Within HSE06 ΔSCF on r2SCAN+rVV10 geometries, a surface Ga atom (bonded to 4 O, and to C of the adsorbate; 0.3 Å above the adsorbate-free surface's top heavy atom) beside reacted hexafluorobutadiene (split into F (on Ga) and C4F5 (on Ga and O)) on clean β-Ga2O3(010) slab (surface coverage 0.73 nm⁻²) (remark: its lab check passed, but had no case like this; the surface is metastable, as it has a lower form; other products may be lower) is found to have a Ga 2p3/2 core-level shift with respect to the substrate line of 0.42 eV.
Within PBEsol ΔSCF on r2SCAN+rVV10 geometries, a surface Ga atom (bonded to 4 N, and to Al of the adsorbate; 1.2 Å below the adsorbate-free surface's top heavy atom) beside intact adsorbed AlCl3 on bare GaN(10-10) (coverage 1.01 per nm²) (remark: its lab check passed, but had no case like this; at best metastable, as a reacted form is lower) is found to have a Ga 2p3/2 core-level shift with respect to the substrate line of 0.20 eV.
Within r2SCAN ΔSCF on r2SCAN+rVV10 geometries, a surface Ga atom (bonded to 3 As, and to C of the adsorbate; 0.2 Å below the adsorbate-free surface's top heavy atom) beside reacted GaMe3 (split into C2H6Ga (on As) and CH3 (on Ga)) on clean In0.5Ga0.5As(110) (surface coverage 0.69 nm⁻²) (remark: its lab check passed, but had no case like this; the alloy is an ordered stand-in; other products may be lower) is found to have a Ga 2p3/2 core-level shift with respect to the substrate line of -0.43 eV, a Ga 2p3/2 core-level shift excluding final-state screening, relative to the same line of the substrate of -0.67 eV and a final-state (screening) contribution to the Ga 2p3/2 binding energy shift from the substrate line of 0.24 eV.